Calculated properties

formula	space group	case	theory	remark	bulk modulus B [GPa]	experiment
Na6SbAsO8	P23, #195	-	MACE-MPA-0 (machine-learned potential)	-	46	-
ordered NiGe0.25Si0.75	Pm, #6	-	GFN1-xTB (tight binding)	doubtful: it relaxed to a cell whose proportions differ from the given one's by over 8%	90	-
Cu	Fm-3m	-	SevenNet-l3i5 (machine-learned potential)	-	155	bulk modulus = 139 GPa (extrapolated to 0 K)
gallium phosphide (GaP)	-	with the lattice vectors of InP	GGA-PBE	-	18	unstrained GaP (zincblende, F-43m): bulk modulus = 88 GPa